First-principles data

[DFT-r2SCAN] Pt2CoSi (space group Fmmm): electronic DOS in a window of about ±0.2 eV centered on the Fermi energy = 0.433 states/eV per atom, electron spin polarization in an energy window around EF = -32.11 %, highest spin magnetic moment among all atomic sites = 1.610 Bohr magnetons
[DFT-PBEsol] HfTaS2Se2, atomically thin sheet: electronic DOS in a window of about ±0.2 eV centered on the Fermi energy = 0.320 states/eV per atom
[vdW-DF2] NbAg2 (space group Immm): electronic DOS in a window of about ±0.2 eV centered on the Fermi energy = 0.697 states/eV per atom
[LDA (VWN)] Mn2IrIn (space group F-43m): electronic DOS in a window of about ±0.2 eV centered on the Fermi energy = 0.729 states/eV per atom, Fermi-surface average of vF = 3.038 10⁵ m/s, electron spin polarization in an energy window around EF = -15.79 %, highest spin magnetic moment among all atomic sites = 3.360 Bohr magnetons
[HSE12s+SOC] PtPd2Au (space group P4/mmm), +1% biaxial strain in the (001) plane: electronic DOS in a window of about ±0.2 eV centered on the Fermi energy = 0.875 states/eV per atom, Fermi-surface average of vF = 3.766 10⁵ m/s, direction-averaged in-plane stress σip (positive for tension) = 1.294 GPa
[SCAN] SnGeCSi5 (space group P222), -1.5% uniaxial strain along [001]: electronic DOS in a window of about ±0.2 eV centered on the Fermi energy = 0.094 states/eV per atom
[DFT (LDA)] SnZr2Se3Te3 (space group P3m1): electronic DOS in a window of about ±0.2 eV centered on the Fermi energy = 0.198 states/eV per atom
[DFT-PBEsol] PdCo3GeSi3 (space group R3), at 10 GPa: electronic DOS in a window of about ±0.2 eV centered on the Fermi energy = 0.425 states/eV per atom
[DFT (LDA)] La2Cr2CSi2 (space group I4/mmm), at 4 GPa: electronic DOS in a window of about ±0.2 eV centered on the Fermi energy = 0.911 states/eV per atom
[OFR2] Au3InSnBi (space group R3): electronic DOS in a window of about ±0.2 eV centered on the Fermi energy = 0.415 states/eV per atom
[TASK] Pb2SiGe2 (space group R3m): electronic DOS in a window of about ±0.2 eV centered on the Fermi energy = 0.251 states/eV per atom
[WC] NbWGe2Si2 (space group C2/m), at 2.5 GPa: electronic DOS in a window of about ±0.2 eV centered on the Fermi energy = 0.259 states/eV per atom